First-principles data

Q: What does LDA give for InLaSeTe in No. 160 (remark: doubtful: it includes the strain energy of another functional's geometry)?
A: The ΔEf is -1.13 eV atom⁻¹.

Q: What does PBEsol give for NbMo2N3 in P-3m1?
A: The ΔEf is -0.83 eV atom⁻¹.

Task: estimate the MACE-MPA-0 (machine-learned potential) result for GaBiO2Te in I4mm.
Answer: ΔEf -0.98 eV atom⁻¹

Q: What does PBEsol give for RbCsF2 in No. 123?
A: The ΔEf is -2.64 eV atom⁻¹.

Q: What does MS2 give for Si3C in P21/m (remark: doubtful: it includes the strain energy of another functional's geometry)?
A: The ΔEf is 0.69 eV atom⁻¹.

Q: What does WC give for Ta6C5 in C2/m?
A: The ΔEf is -0.75 eV atom⁻¹.

Task: estimate the LDA result for a two-dimensional crystal of HgGeSe2 (remark: doubtful: it includes the strain energy of another functional's geometry).
Answer: ΔEf 0.03 eV atom⁻¹

Q: What does PBEsol give for InSbSeTe2 in No. 44?
A: The ΔEf is -0.15 eV atom⁻¹.

Task: estimate the PBE result for Al11GaCrTi3 in No. 99.
Answer: ΔEf -0.32 eV atom⁻¹

Q: What does r2SCAN give for rutile-type SiO2?
A: The ΔEf is -2.88 eV atom⁻¹.
In experiments on it, the formation enthalpy is -874.4 kJ/mol (stishovite, 298 K).

Task: estimate the r2SCAN result for Sc4PbSrO8 in No. 38 (remark: doubtful: it includes the strain energy of another functional's geometry).
Answer: ΔEf -3.31 eV atom⁻¹

Task: estimate the LDA result for ZnMnSe2 in No. 187 (remark: doubtful: it includes the strain energy of another functional's geometry).
Answer: ΔEf -0.14 eV atom⁻¹